DFT results

PtRe2 in Cmcm
functional: r2SCAN
formation energy: -0.2 eV atom⁻¹